Calculated properties

- Mn3Nb6O11 (manganese niobium oxide) [P-3m1], (0001) face: r2SCAN meta-GGA E_surf 1.20 J/m2
- KAgSe (potassium silver selenide) [P4/nmm]: AFQMC on cohesion (with the RPA's size correction) AFQMC cohesive energy 2.88 eV/atom, correlation fraction of the cohesive energy (E_coh^corr/E_coh) 45 %